Computed values

With r2SCAN+rVV10, we obtain for BaPdNpTe3 (P21/m) a formation energy of -1.32 eV per atom.
With r2SCAN+rVV10, we obtain for BrCl3Cu (#2) a formation energy of -0.46 eV per atom.
Calculations on Fe2La3Ru4 (#2) with r2SCAN yield a formation energy of -0.09 eV per atom.
Calculations on PbUCl6 (P-31c) with r2SCAN+U yield a formation energy of -1.81 eV per atom.